First-principles data

## AsMe3 adsorbed on α-cristobalite SiO2(101) with 4.9 single silanols per nm², not dissociated, surface concentration 0.61E14 cm-2
HSE06-D3//r²SCAN+rVV10 results
remark: the same calculation in r2SCAN+rVV10 missed its lab check
E_slab+ads − E_slab − E_ads,free: -0.68 eV

## monoclinic HfO₂ (P2₁/c, monoclinic), Nᵢ center, spin-polarized, total moment 1 μB at charge state 0 and 0 μB at charge state -1
DD-r²SCAN results
remark: such values missed their lab check
Franck–Condon shift dFC in charge state 0, from the geometry of charge state -1: 1.66 eV
Huang–Rhys factor for lattice relaxation after the charge-state change -1 → 0, evaluated in charge state 0: 57
effective phonon frequency ħΩ for charge state 0 in the 0/-1 configuration coordinate diagram: 26 meV
Franck–Condon shift dFC in charge state -1, from the geometry of charge state 0: 1.82 eV
Huang–Rhys factor for lattice relaxation after the charge-state change 0 → -1, evaluated in charge state -1: 45
effective phonon frequency ħΩ for charge state -1 in the 0/-1 configuration coordinate diagram: 37 meV

## amorphous InGaZnO₄ quenched at 270 K/ps, O atom (bonded to 1 In and 3 Zn at 1.92 to 2.12 Å), defect-free, melt-quenched sample 3
HSE06 on r²SCAN geometries results
remark: such values missed their lab check; a learned potential made the glass
C_Q (e²qQ/h) of ¹⁷O: 2.53 MHz